DFT results

formula, space group, case, functional, remark, result
YCu, Pm-3m, r2SCAN structure, r2SCAN + Boltzmann transport with a constant mean free path, this method missed its lab check, "normal Hall coefficient at 295 K (low field, negative for n-type conduction) 1.19 ×10⁻¹⁰ m³/C"
amorphous InGaZnO4 cooled from the melt at 270 K/ps, -, "Zn atom (neighbours O at 1.85, 1.88, 2.08 and 2.09 Å; nearest metal In at 3.10 Å; 2.75 Å from the defect) at interstitial H (charge +1; as a hydroxyl; nearest metals In at 2.4 Å, In at 2.6 Å, Zn at 2.8 Å, Zn at 2.8 Å and Ga at 2.8 Å)", HSE06 ΔSCF on r2SCAN geometries, "not checked against measurements; a learned potential made the glass; without the cell's charged background, about 0.2 eV higher per unit of positive charge", XPS chemical shift ΔEb of the Zn 2p level relative to its mean in the defect-free film -0.05 eV
dissociation of adsorbed SiHF into adsorbed SiF and an adsorbed H atom on Si-terminated MnP-type RhSi(011) (axes b < a < c), -, -, rev-vdW-DF2, this method missed its lab check, "ETS − EIS, with the adsorbed reactant as initial state 0.41 eV"
a-SiO2 with a surface OH coverage of 4.1 per nm², -, "reaction O-H* + SiCl4 → O-SiCl3* + HCl, 1.45 nm² cell", ωB97M-V//r2SCAN+rVV10, not checked against measurements; one patch of a glass that a learned potential made; the slab has a lower form, reaction energy from the separated reactants to the adsorbed products -0.69 eV; net reaction energy with reactants and products at infinite separation -0.38 eV; product desorption energy 0.31 eV
"hydroxylated monoclinic HfO2(-111), with 2.3 terminal OH and 2.3 bridging OH per nm²", -, "reaction O-Hf(NMe2)3* → O-HfH(NMe2)2* + MeN=CH2 (β-hydride elimination; following O-H* + Hf(NMe2)4 → O-Hf(NMe2)3* + HNMe2; the grafted Hf is bonded to two O of the surface), 1.31 nm² cell", rev-vdW-DF2//r2SCAN+rVV10, not checked against measurements; the saddle may be that of another motion, "forward reaction barrier, Ea,fwd 1.89 eV; barrier for the back reaction of the adsorbed products 0.23 eV; energetic span δE, max(Ej − Ei) with state j after state i, desorption included 2.36 eV"
Ti-doped tetragonal ZrO2 (P42/nmc) with 6.25% of the cation sites substituted, -, "stress-free, one quasi-random Zr30Ti2O64 cell", r2SCAN meta-GGA, not checked against measurements, smallest of the three pseudocubic lattice parameters 5.082 Å; intermediate pseudocubic lattice parameter 5.083 Å; longest edge of the pseudocubic cell 5.236 Å
SiO2 film on the Si(001) substrate in model 2, -, O atom (bonded to 2 Si at 1.63 to 1.65 Å with an angle of 143°; 4.8 Å from the defect's centre; 0.6 Å into the amorphous SiO2 from the interface) at a regular Si-Si bond with added S (charge 0; 1.6 Å into the Si from the interface) in a stack, r2SCAN ΔSCF on HSE06 geometries, "atoms' shifts narrowly missed their lab check; one small model of the interface; the passivant doesn't stay bonded at the defect; the named bond stays whole, and another breaks", oxygen 1s binding energy minus its average over the interior of the amorphous SiO2 lacking the defect -0.88 eV
"NH2/NH3-terminated AlN(0001), with NH2 on 3/4 and NH3 on 1/4 of the topmost Al atoms", -, "(dimethylamino)trimethylsilane adsorbed, 1.00 nm² cell, gas at 10 Pa", transition-state theory on HSE06-D3(BJ)//r2SCAN+rVV10, not checked against measurements; the polar slab has an unscreened field, "log10 of the equilibrium fractional coverage of the molecular (non-dissociated) precursor state at 250 °C, ignoring its reactions -7.9"
diamond cubic Si, Fd-3m, "interstitial Ta, in its lowest form at each charge", r2SCAN meta-GGA, -, isotropic elastic dipole in charge state -1 with the Fermi level at the VBM (positive for lattice expansion) 2.2 eV
I in place of one Ru atom 3.0 Å below the Ru(10-10) surface, -, -, rev-vdW-DF2, -, signed vertical distance of I above the clean slab's top atoms -3.02 Å; off-site displacement of I 0.02 Å; d_min(I–Ru) 2.72 Å; partial charge on I from Bader analysis 0.18 e; maximum displacement of the host atoms 0.15 Å
CuAl2, I4/mcm, "randomly placed interstitial C atoms, 2.9 per 100 lattice sites", DFT (PBEsol), -, density ρ 4.47 g/cc; volume change relative to the perfect crystal with the same number of lattice sites (uncertainty at least 0.5 percentage points) 1.5 %
amorphous indium gallium zinc oxide with an atomic ratio of In:Ga:Zn = 2:3:1, -, "Ga atom (bonded to 4 O at 1.83 to 1.96 Å), defect-free, quenched sample 2", r2SCAN meta-GGA, such values missed their lab check; a learned potential made the glass, ⁷¹Ga QCC (C_Q) 28.2 MHz; asymmetry ηQ of the quadrupole coupling tensor 0.36